substitutional S on Mo sites at the (114)[1-10] symmetric tilt grain boundary of C11b-MoSi2, one solute atom per 0.81 nm² by DFT (r2SCAN) (remark: not checked against measurements; the solute relaxes over 1 Å off that site) -> segregation energy at the most stable site, relative to a substitutional site in bulk MoSi2 (negative = favorable segregation) -2.36 eV